DFT results

Compound  Space group  Case  Method  Remark  E_form [eV]
CuLaSrSe3  P-1, triclinic  neutral Cu-site vacancy, 36-atom cell, from the pure elements  PBEsol+D3  doubtful: it includes the strain energy of another functional's geometry  0.64
InNb4C2O  P-6m2, hexagonal  neutral In-site vacancy, 32-atom cell, from the pure elements  DFT (r2SCAN)  -  1.74